Computed values

formula & system & functional & remark & E$_{th}$ (thermochemical, 0 K) [eV] \\
\hline
gas-phase dissociative electron attachment e⁻ + SiMe2I2 → SiMe2I⁻ + I & - & ωB97M-V//ωB97X-D3(BJ) & not checked against measurements & 1.39 \\
electron-induced loss of a singly charged iodine cation from gas-phase AsH$_2$I leaving neutral AsH$_2$ and 2 free electrons & - & PBE0-D3(BJ)//ωB97X-D3(BJ) & not checked against measurements & 12.47 \\
the gas-phase dissociative electron attachment e⁻ + RuCl3(OH) → RuCl3⁻ + OH & - & PBE0-D3(BJ)//ωB97X-D3(BJ) & not checked against measurements & -1.08 \\
electron-induced loss of a singly charged iodine cation from gas-phase SiClI$_2$ leaving neutral SiClI and 2 free electrons & - & CCSD(T)//ωB97X-D3(BJ) & not checked against measurements & 11.65 \\
ionizing electron–W(CO)$_3$(NH$_3$) collision producing W(CO)$_3$ + NH$_3$⁺ + 2e in the gas phase & - & ωB97M-V//ωB97X-D3(BJ) & not checked against measurements & 11.71 \\
gas-phase dissociative ionization e⁻ + SiH2Et → SiHEt⁺ + H + 2 e⁻ & - & CCSD(T)//ωB97X-D3(BJ) & not checked against measurements & 11.01 \\
gas-phase dissociative electron attachment e⁻ + Ti(SiH3)(OMe)3 → Ti(OMe)3⁻ + SiH3 & - & PBE0-D3(BJ)//ωB97X-D3(BJ) & not checked against measurements & 2.09 \\
the gas-phase dissociative electron attachment e⁻ + C3F3 → CFCCF + F⁻ & parent molecule: trifluoropropargyl radical & PBE0-D3(BJ)//ωB97X-D3(BJ) & not checked against measurements; a ground state's spin is unsure & 1.71 \\
gas-phase dissociative electron attachment e⁻ + GaMe(O2CH) → Ga(O2CH)⁻ (rearranged) + CH3 & - & CCSD(T)//ωB97X-D3(BJ) & not checked against measurements & 0.93 \\
dissociative electron ionisation of an isolated TaClBr molecule into TaBr⁺, atomic chlorine and 2 outgoing electrons & - & ωB97M-V//ωB97X-D3(BJ) & not checked against measurements; a ground state's spin is unsure & 12.47 \\
electron-induced loss of a singly charged fluorine cation from gas-phase TiF$_3$(NH$_2$) leaving neutral TiF$_2$(NH$_2$) and 2 free electrons & - & CCSD(T)//ωB97X-D3(BJ) & not checked against measurements & 23.16 \\
electron-impact dissociative attachment of SiHClBr$_2$ gas forming SiClBr$_2$ and H⁻ & - & ωB97M-V//ωB97X-D3(BJ) & not checked against measurements & 3.05 \\
MoF$_4$⁻ + OH channel of dissociative attachment to MoF$_4$(OH) in the gas phase & - & ωB97M-V//ωB97X-D3(BJ) & not checked against measurements & 0.82 \\
gas-phase dissociative electron attachment e⁻ + SeH(OiPr) → Se(OiPr) + H⁻ & - & ωB97M-V//ωB97X-D3(BJ) & not checked against measurements & 2.13 \\
gas-phase ion-pair formation e⁻ + ZnH(OMe) → Zn(OMe)⁺ + H⁻ + e⁻ & - & ωB97M-V//ωB97X-D3(BJ) & not checked against measurements & 11.13 \\
reaction POBr$_3$(g) + e⁻ → PBr$_3$⁺(g) + O⁻(g) + e⁻ & - & B2GP-PLYP-D3(BJ)//ωB97X-D3(BJ) & not checked against measurements & 12.94 \\
gas-phase DEA channel Ir(OH)$_2$ + e⁻ → Ir(OH) + OH⁻ & - & PBE0-D3(BJ)//ωB97X-D3(BJ) & not checked against measurements; a ground state's spin is unsure & 2.36 \\
the gas-phase dissociative ionization e⁻ + ZrMe3 → ZrMe2 + CH3⁺ + 2 e⁻ & - & PBE0-D3(BJ)//ωB97X-D3(BJ) & not checked against measurements; a ground state's spin is unsure & 13.09 \\
the gas-phase dissociative electron attachment e⁻ + GeMe2(NH2) → GeMe2 + NH2⁻ & - & PBE0-D3(BJ)//ωB97X-D3(BJ) & not checked against measurements; a structure keeps a stray imaginary mode & 2.03 \\
the gas-phase dissociative ionization e⁻ + SbOF2 → SbOF⁺ + F + 2 e⁻ & - & CCSD(T)//ωB97X-D3(BJ) & not checked against measurements & 13.39 \\
the gas-phase dissociative ionization e⁻ + Al(iPr)Cl → AlCl + iPr⁺ + 2 e⁻ & - & r2SCAN-D4//ωB97X-D3(BJ) & not checked against measurements & 8.56 \\
reaction ZrH$_2$Cl(g) + e⁻ → ZrH$_2$⁺(g) + Cl⁻(g) + e⁻ & - & ωB97M-V//ωB97X-D3(BJ) & not checked against measurements; a structure keeps a stray imaginary mode & 8.64 \\
gas-phase dissociative electron attachment e⁻ + IrMeF2 → IrMeF⁻ (rearranged) + F & - & PBE0-D3(BJ)//ωB97X-D3(BJ) & not checked against measurements; a ground state's spin is unsure & 2.39 \\
gas-phase ion-pair formation e⁻ + Cu(OEt) → Cu⁻ + OEt⁺ (rearranged) + e⁻ & - & CCSD(T)//ωB97X-D3(BJ) & not checked against measurements & 7.81 \\
gas-phase dissociative ionization e⁻ + AlMe2(NHtBu) → AlMe2 + NHtBu⁺ (rearranged) + 2 e⁻ & - & B2GP-PLYP-D3(BJ)//ωB97X-D3(BJ) & not checked against measurements & 9.29 \\
the gas-phase ion-pair formation e⁻ + MoH2Cl4 → MoH2Cl3⁺ (rearranged) + Cl⁻ + e⁻ & - & r2SCAN-D4//ωB97X-D3(BJ) & not checked against measurements; the neutral has a lower form & 6.91 \\
dissociative electron ionisation of an isolated TeCl(SH) molecule into Te(SH)⁺, atomic chlorine and 2 outgoing electrons & - & r2SCAN-D4//ωB97X-D3(BJ) & not checked against measurements; a ground state's spin is unsure & 11.06 \\
gas-phase dissociative ionization e⁻ + EtCHO → CH3CH2CO + H⁺ + 2 e⁻ & parent molecule: propanal & ωB97M-V//ωB97X-D3(BJ) & - & 17.22 \\
reaction Ti(SiCl$_3$)Cl$_3$(g) + e⁻ → Ti(SiCl$_3$)Cl$_2$⁺(g) + Cl⁻(g) + e⁻ & - & r2SCAN-D4//ωB97X-D3(BJ) & not checked against measurements; a ground state's spin is unsure & 8.08 \\
gas-phase ion-pair formation e⁻ + TaCl4(OSiMe3) → TaCl4⁻ + OSiMe3⁺ (rearranged) + e⁻ & - & B2GP-PLYP-D3(BJ)//ωB97X-D3(BJ) & not checked against measurements; a ground state's spin is unsure & 9.33 \\
gas-phase DEA channel AlCl(OH)$_2$ + e⁻ → AlCl(OH) + OH⁻ & - & r2SCAN-D4//ωB97X-D3(BJ) & not checked against measurements & 3.64 \\
the gas-phase dissociative electron attachment e⁻ + RhCp(CO)(N2) → Rh(CO)(N2)⁻ + Cp & - & PBE0-D3(BJ)//ωB97X-D3(BJ) & not checked against measurements & 1.59 \\